Calculated properties

With DFT-PBE, we obtain for ordered Hf$_{0.5}$Ti$_{0.5}$Si(010) surface [P2$_1$/m, monoclinic] (5.6 Å slab) an electronic DOS in a window of about ±0.2 eV centered on the Fermi energy of 0.515 states/eV per atom.